DFT results

PBE gives Cu₅NiO₈ (copper nickel oxide) in R3̄m a net magnetic moment of 0.27 μB/atom. HSE06 gives MnO (manganese monoxide) in R3̄m (under biaxial strain of -3% in the (0001) plane) a net magnetic moment of 0.00 μB/atom. PBE+D3(BJ) gives Ti₂VS₄Se₂ in P3m1 (under biaxial strain of -1% in the (0001) plane) a net magnetic moment of 0.10 μB/atom. r²SCAN predicts that CrFePt2 in P4/mmm has a net magnetic moment of 0.00 μB/atom. PBEsol predicts that ferberite (FeWO4) in P2/c (spins alternating (001) planes) has a net magnetic moment of 0.00 μB/atom. PBEsol gives intermetallic W₃Fe in R3̄m a net magnetic moment of 0.55 μB/atom. PBEsol predicts that MnWP₂ (manganese tungsten phosphide) in P6̄m2 (under 3 GPa pressure) has a net magnetic moment of 0.00 μB/atom. PBEsol predicts that Fe₂SeTe in P3̄m1 has a net magnetic moment of 1.14 μB/atom. LDA+U predicts that super-tetragonal BFO (under biaxial strain of +1.6% in the (001) plane, other dimensions fixed) has a net magnetic moment of 0.00 μB/atom. Measurements on BiFeO3 (perovskite) find a saturation moment per atom of 0.01 μB (in a saturating field, 5 K, weak ferromagnetism of canted antiferromagnet, epitaxial film, SQUID magnetometry). PBE predicts that FeGe₂ (iron digermanide) in Fmmm (under biaxial strain of -2% in the (110) plane) has a net magnetic moment of 0.00 μB/atom. PBE+U gives Ni₆MoO₁₂ (nickel molybdenum oxide) in R3̄ a net magnetic moment of 0.32 μB/atom. PBE gives Mo₂S₃Te in Ima2 (at the lattice parameters of Sn₂S₃Te) a net magnetic moment of 0.06 μB/atom. r²SCAN gives intermetallic CoFe₂ in Fmmm (under biaxial strain of -2% in the (001) plane) a net magnetic moment of 2.40 μB/atom. mBJ predicts that perovskite RbMnF3 in Pm-3m (-4.5% biaxial strain in the (001) plane) has a net magnetic moment of 0.00 μB/atom. PBEsol gives SrVSb2 in I4/mmm (-0.5% biaxial strain in the (110) plane) a net magnetic moment of 0.00 μB/atom. vdW-DF-C09 gives intermetallic Fe₅Co₄Pd in P4/mmm (under biaxial strain of -2% in the (001) plane) a net magnetic moment of 2.09 μB/atom. PBEsol gives intermetallic AlWCo₆ in P6̄m2 (remark: doubtful) a net magnetic moment of 0.59 μB/atom. PBE predicts that MnZnTiO₄ (manganese zinc titanium oxide) in Imma (+1.5% uniaxial deformation along [001]) has a net magnetic moment of 0.70 μB/atom. LDA gives Au2CoSn in Fm-3m a net magnetic moment of 0.23 μB/atom. PBE predicts that face-centered cubic cobalt metal (uniaxially strained by +1.5% along [111], zero transverse strain) has a net magnetic moment of 1.67 μB/atom. When unstrained Co (close-packed cubic, Fm-3m) is measured, the saturation moment per atom is 1.7 μB. vdW-DF-C09 predicts that Sr₂RuSnO₆ (strontium ruthenium tin oxide) in I4/m (+1% uniaxial deformation along [001]) has a net magnetic moment of 0.20 μB/atom. HSE06 gives TiVS3Se in P3m1 (on the lattice of TiMoS3Se) a net magnetic moment of 0.17 μB/atom. PBEsol predicts that Co2PtPd2Ni3 in Pmm2 (+3% shear strain between [001] and [100]) has a net magnetic moment of 0.88 μB/atom. PW91 gives RbCuAlN₂ (rubidium copper aluminum nitride) in P4̄m2 (under biaxial strain of +1% in the (001) plane) (remark: doubtful: the run may have ended in a false, metastable or unconverged electronic or spin state) a net magnetic moment of 0.00 μB/atom.